When the (010) face of Y2GeP [Cmcm] is calculated with the study of adsorption in HSE06+D4 (starting from r2SCAN's structures), the O* adsorption energy ΔE_ads (hybrid DFT, HSE06+D4) is -1.73 eV, the S* adsorption energy ΔE_ads (hybrid DFT, HSE06+D4) is -2.36 eV and the difference in adsorption energies ΔE_ads(O) − ΔE_ads(S) from D4-corrected HSE06 is 0.63 eV.